MS-PBEl gives Ti$_6$O (Cmmm) a density of states within about 0.2 eV of the Fermi level of 0.730 states/eV per atom.
WC+SOC predicts that β-Sn (I41/amd) (+1.6% biaxial strain in the (100) plane, other dimensions held) has a density of states within about 0.2 eV of the Fermi level of 0.507 states/eV per atom and a mean Fermi velocity of 11.87 10⁵ m/s.
DFT (r2SCAN) predicts that Mg3Cu2 (P-3m1) has a density of states within about 0.2 eV of the Fermi level of 0.446 states/eV per atom, a Drude plasma energy (mean over directions) of 7.283 eV, a Drude plasma energy (in the basal plane) of 7.232 eV, a Drude plasma energy (along c) of 7.383 eV, a resistivity times mean free path, ρλ (mean over directions) of 8.782 10⁻¹⁶ Ω m² and a resistivity times mean free path, ρλ (in the basal plane) of 9.131 10⁻¹⁶ Ω m².
hybrid DFT (HSE06) gives Ta$_3$HfC$_2$As$_2$ (P3m1) a density of states within about 0.2 eV of the Fermi level of 0.187 states/eV per atom.
DFT (r2SCAN) gives MoIn (P21/m) a density of states within about 0.2 eV of the Fermi level of 0.601 states/eV per atom, a mean Fermi velocity of 4.812 10⁵ m/s, a Drude plasma energy (mean over directions) of 4.861 eV and a resistivity times mean free path, ρλ (mean over directions) of 11.40 10⁻¹⁶ Ω m².
DFT (PBEsol) predicts that InAuTe$_4$ (C2/m) has a density of states within about 0.2 eV of the Fermi level of 0.526 states/eV per atom.
DFT (r2SCAN) gives Ni$_3$Pt (R$\bar{3}$m) ([1$\bar{1}$00]–[0001] shear strain: +3%) a density of states within about 0.2 eV of the Fermi level of 0.922 states/eV per atom, a mean Fermi velocity of 3.709 10⁵ m/s, a spin polarisation near the Fermi level of -66.17 %, a largest spin moment on one atom of 0.899 μB, an energy relative to the unstrained cell of 3.257 meV/atom and a shear stress of 2.886 GPa.
DFT (r2SCAN) gives ZnCuAgSc (F$\bar{4}$3m) a density of states within about 0.2 eV of the Fermi level of 0.567 states/eV per atom, a mean Fermi velocity of 5.458 10⁵ m/s, a Drude plasma energy (mean over directions) of 5.565 eV and a resistivity times mean free path, ρλ (mean over directions) of 9.720 10⁻¹⁶ Ω m².
rev-vdW-DF2 predicts that Au$_2$ScSb (I4/mmm) has a density of states within about 0.2 eV of the Fermi level of 0.403 states/eV per atom and a mean Fermi velocity of 7.279 10⁵ m/s.
HISS gives Cu3Au-type Ni$_3$Mn (+2% uniaxial deformation along [001], cell otherwise fixed) (remark: doubtful: the run may have ended in a false, metastable or unconverged electronic or spin state) a density of states within about 0.2 eV of the Fermi level of 0.345 states/eV per atom, a spin polarisation near the Fermi level of -33.33 %, an energy relative to the unstrained cell of 1.180 meV/atom and a uniaxial stress, positive in tension of 2.244 GPa.
r²SCAN+D4 gives AgLa$_3$ (P4/mmm) a density of states within about 0.2 eV of the Fermi level of 1.357 states/eV per atom and a mean Fermi velocity of 3.141 10⁵ m/s.
AM05 predicts that L21 AlCu$_2$Ti (under uniaxial strain of -3% in the [110] direction) has a density of states within about 0.2 eV of the Fermi level of 0.418 states/eV per atom, a mean Fermi velocity of 4.888 10⁵ m/s, an energy relative to the unstrained cell of 5.901 meV/atom and a uniaxial stress, positive in tension of -4.951 GPa.
HSE03 predicts that Ga$_3$Co$_4$Mn (R$\bar{3}$m) has a density of states within about 0.2 eV of the Fermi level of 0.453 states/eV per atom, a spin polarisation near the Fermi level of -49.18 % and a largest spin moment on one atom of 3.990 μB.
rev-vdW-DF2 predicts that HfAgGe (P-6m2) has a density of states within about 0.2 eV of the Fermi level of 0.619 states/eV per atom.
DFT (r2SCAN) gives Sn$_2$Ni$_2$ScLa (P$\bar{3}$m1) (under an applied pressure of 3 GPa) a density of states within about 0.2 eV of the Fermi level of 0.410 states/eV per atom.
LDA (VWN) predicts that AuNi$_2$MgN (P4/mmm) has a density of states within about 0.2 eV of the Fermi level of 0.732 states/eV per atom.